Computed values

Formula, Symmetry, Theory, Remark, Alloy formation enthalpy from the Imma parent compounds CaAg2 and SrAg2 [meV atom⁻¹]
ordered Sr0.5Ca0.5Ag2, "C2, monoclinic", optPBE-vdW, doubtful: it includes the strain energy of another functional's geometry, 6.771